According to HSE06 ΔSCF on r2SCAN+rVV10 geometries, a surface O atom (bonded to Al, and to P of the adsorbate; level with the adsorbate-free surface's top heavy atom) beside reacted PCl3 (split into Cl2P (on O) and HCl (with H from the slab, with no bond to the surface)) on a-Al₂O₃ with OH coverage of 7.2 nm⁻² (0.90 nm⁻² coverage) (remark: its lab check passed, but had no case like this; one small patch, and a learned potential made the glass; the surface is metastable, as it has a lower form; other products may be lower) has a core-level O 1s binding energy (from the vacuum level of the adsorbate-free surface, calibrated to one measured line) of 536.96 eV and a core-level O 1s binding-energy shift (relative to the substrate's own line) of 0.97 eV.
According to HSE06 ΔSCF on r2SCAN+rVV10 geometries, a surface O atom (bonded to H and Si, and to Ti of the adsorbate; 0.1 Å above the adsorbate-free surface's top heavy atom) beside intact adsorbed Ti(OEt)4 on (101) surface of α-cristobalite SiO₂ with a single-silanol density of 4.9 nm⁻² (0.61 nm⁻² coverage) (remark: its lab check passed, but had no case like this) has a core-level O 1s binding energy (from the vacuum level of the adsorbate-free surface, calibrated to one measured line) of 538.56 eV and a core-level O 1s binding-energy shift (relative to the substrate's own line) of 0.61 eV.
According to r2SCAN ΔSCF on r2SCAN+rVV10 geometries, a surface O atom (bonded to 2 Hf; accepting an H bond from N; 1.4 Å below the adsorbate-free surface's top heavy atom) beside reacted Hf(NMe2)4 (turned into C8H25HfN4 (with H from the slab, on Hf and O)) on amorphous HfO2 with 6.7 OH per nm² (coverage 0.84 per nm²) (remark: its lab check passed, but had no case like this; one small patch, and a learned potential made the glass; other products may be lower) has a core-level O 1s binding energy (from the vacuum level of the adsorbate-free surface, calibrated to one measured line) of 534.23 eV, a core-level O 1s binding-energy shift (relative to the substrate's own line) of -0.12 eV, an initial-state part of the O 1s shift (relative to the substrate's own line) of -0.12 eV and a final-state (screening) part of the O 1s shift (relative to the substrate's own line) of 0.00 eV.
At the PBEsol ΔSCF on r2SCAN+rVV10 geometries level, a surface O atom (bonded to 3 Mo, and to Mo of the adsorbate; 0.1 Å above the adsorbate-free surface's top heavy atom) beside reacted Mo(CO)6 (split into C5MoO5 (on Mo and O) and CO (on Mo)) on Mo(110)-(2×1) with 0.5 ML of O in threefold hollow sites (0.89 nm⁻² coverage) (remark: its lab check passed, but had no case like this; other products may be lower) shows a core-level O 1s binding energy (from the Fermi level, calibrated to one measured line) of 531.09 eV.